First-principles data

Task: estimate the RPBE on r2SCAN+rVV10 geometries result for one Mn atom on free-standing monolayer h-BN with a single B vacancy whose 3 rim atoms are replaced by O (remark: not checked against measurements; assumes that the spin changes freely).
Answer: barrier to cross the sheet from its landing position 2.22 eV

Q: What does HSE06-D3(BJ) on r2SCAN+rVV10 geometries give for one N atom on free-standing monolayer h-BN with a single B vacancy (remark: r2SCAN+rVV10 missed the one such barrier measured; only between two bound sites, not for getting free; leaving the opening costs more; changing places with one of the sheet's atoms may be far easier; partly strain, at r2SCAN+rVV10's lattice constant)?
A: The Ea for sheet penetration from the landing site is 0.58 eV.

Task: estimate the RPBE on r2SCAN+rVV10 geometries result for one Rh atom on free-standing pristine monolayer 1T-PtSe2 (remark: not checked against measurements; may not be converged; a trap on the path costs more to leave).
Answer: barrier to cross the sheet from its landing position 1.29 eV

Task: estimate the RPBE on r2SCAN+rVV10 geometries result for one Cr atom on a perfect, vacancy-free 1T-ZrS₂ ML sheet (freestanding) (remark: not checked against measurements; may not be converged; assumes that the spin changes freely).
Answer: barrier to cross the sheet from its landing position 2.55 eV

Q: What does HSE06+rVV10 on r2SCAN+rVV10 geometries give for one gold atom on an unsupported 1T-ZrS₂ monolayer with two sulfur vacancies, one on each side, at the closest possible distance (remark: not checked against measurements; the empty opening is metastable; leaving the opening costs more)?
A: The barrier to cross the sheet from its landing position is 1.17 eV.

Q: What does r2SCAN+rVV10 give for single Na atom on unsupported 1H-phase WSe₂ monolayer with one substitutional O at an upper-face Se site (remark: not checked against measurements)?
A: The crossing barrier from the upper face to the lower face, with the landed adatom as initial state is 5.77 eV and the Eb(bottom→top) through the sheet, referenced to the landing site is 5.27 eV.

Q: What does RPBE on r2SCAN+rVV10 geometries give for a single Ca adatom on suspended graphene containing a triple vacancy (remark: not checked against measurements; leaving the opening costs more)?
A: The barrier to cross the sheet from its landing position is 2.28 eV.

Q: What does r2SCAN+rVV10 give for one Ta atom on a free-standing 1H-MoS₂ monolayer with a top-bottom S vacancy pair at the closest possible separation (remark: not checked against measurements)?
A: The barrier to cross the sheet from its landing position is 3.59 eV.